Q: What does DFT-r2SCAN give for La6Co3Ga (P21/m)?
A: The average net Bader charge per La atom is 0.99 e, the average net Bader charge per Co atom is -1.48 e and the average net Bader charge per Ga atom is -1.50 e.

Task: estimate the DFT-r2SCAN result for Bi5Pd6Ca3 (Immm).
Answer: average net Bader charge per Ca atom 1.41 e, average net Bader charge per Pd atom -0.57 e and average net Bader charge per Bi atom -0.16 e

Task: estimate the r2SCAN+rVV10 result for C13H10CuN2O4 (P21).
Answer: average net Bader charge per N atom -1.31 e, average net Bader charge per H atom 0.07 e, average net Bader charge per Cu atom 1.24 e, average net Bader charge per C atom 0.42 e and average net Bader charge per O atom -1.22 e

Task: estimate the r2SCAN+rVV10 result for Bi4Pt2Ba3 (C2/m).
Answer: average net Bader charge per Ba atom 1.31 e, average net Bader charge per Pt atom -1.10 e and average net Bader charge per Bi atom -0.43 e

Task: estimate the r2SCAN+rVV10 result for DyBi (Fm-3m).
Answer: average net Bader charge per Dy atom 1.60 e and average net Bader charge per Bi atom -1.60 e

Q: What does r2SCAN+U give for TiMg14CaO16 (Pmmm)?
A: The average net Bader charge per Ca atom is 1.47 e, the average net Bader charge per Mg atom is 1.74 e, the average net Bader charge per Ti atom is 1.52 e and the average net Bader charge per O atom is -1.71 e.

Q: What does DFT-r2SCAN give for Zn4Pt2Pd (I4/mmm)?
A: The average net Bader charge per Pd atom is -0.44 e, the average net Bader charge per Pt atom is -0.87 e and the average net Bader charge per Zn atom is 0.54 e.

Task: estimate the DFT-r2SCAN result for IrNiFeTi (Pmmm).
Answer: average net Bader charge per Ti atom 1.48 e, average net Bader charge per Fe atom 0.24 e, average net Bader charge per Ni atom -0.38 e and average net Bader charge per Ir atom -1.34 e

Q: What does r2SCAN+rVV10 give for Cs2LiAcCl6 (Fm-3m)?
A: The average net Bader charge per Cs atom is 0.88 e, the average net Bader charge per Li atom is 0.92 e, the average net Bader charge per Ac atom is 2.22 e and the average net Bader charge per Cl atom is -0.82 e.

Task: estimate the DFT-r2SCAN result for CaLa2Co9 (R-3m).
Answer: average net Bader charge per Ca atom 1.34 e, average net Bader charge per La atom 1.12 e and average net Bader charge per Co atom -0.40 e

Q: What does DFT-r2SCAN give for Pt4AuZn10 (R-3m)?
A: The average net Bader charge per Pt atom is -1.10 e, the average net Bader charge per Au atom is -0.92 e and the average net Bader charge per Zn atom is 0.53 e.

Task: estimate the r2SCAN+U result for MnTi3Sn2P6O24 (R3).
Answer: average net Bader charge per Mn atom 1.62 e, average net Bader charge per Ti atom 2.50 e, average net Bader charge per Sn atom 1.54 e, average net Bader charge per P atom 3.90 e and average net Bader charge per O atom -1.48 e